Computed values

MACE-MPA-0 (machine-learned potential) gives BaIr2Cu [R3m] a lowest optical phonon at the zone centre (negative if imaginary) of 39.16 cm⁻¹.